[HSE06+D3] Ca2Al2S2Se3 in P-3m1: cell volume per atom = 24.8 Å3/atom
[PBEsol] ordered Si0.5Ge0.5 in Imm2, No. 44, biaxial ε_∥ = -1.6%, (001) plane: theoretical VBM–CBM gap = 0.00 eV [experiment: Si0.5Ge0.5 (alloy, amorphous): optical gap = 1.43 eV (film, hydrogenated a-Si,Ge:H, about 50 at.% Ge, magnetron sputtered, Tauc plot)]
[PBEsol] potassium copper bromide (K2CuBr) in Cmcm, No. 63: formation energy from the elements = -0.69 eV/atom
[PBEsol+D3] In2AlP2Sb in P-3m1, No. 164: electronic DOS in a window of about ±0.2 eV centered on the Fermi energy = 0.384 states/eV per atom